With DFT-r2SCAN, we obtain for a (211)-oriented surface of titanium osmium germanide Ti3Os4Ge (space group Im-3m) a surface energy of 3.06 J/m^2.
Calculations on Ra2Fe2GeO7 (space group P21) with r²SCAN+U yield an elastic shear modulus of 33 GPa and an elastic modulus of 87 GPa.
With DFT-r2SCAN, we obtain for Mn4Pd (space group I4/m) an elastic shear modulus of 55 GPa and an elastic modulus of 138 GPa.
With r²SCAN+rVV10, we obtain for Ni2Pd4AgAu3 (space group Pmma) an incompressibility of 178 GPa.